PBEsol gives a free-standing 2D crystal of Ga₄TeSeS₂ a calculated smallest direct gap of 1.507 eV.
HSE06+D3(BJ) predicts that C$_{26}$H$_{26}$Br$_{2}$N$_{2}$Se$_{3}$ (#2) (remark: doubtful: the cell isn't fully relaxed) has a calculated band gap of 1.56 eV.
HSE06 predicts that titanium orthosilicate (#65) has a density of 4.294 g/cm³, a mean distance to the nearest neighbour of 1.819 Å, a lattice constant a of 6.198 Å, a lattice constant b of 6.274 Å, a lattice constant c of 2.784 Å and a mean distance from the Ti site to its 6 nearest neighbours of 1.932 Å.
r2SCANh gives LiH$_{4}$PCO$_{3}$ (#14) a calculated band gap of 7.37 eV.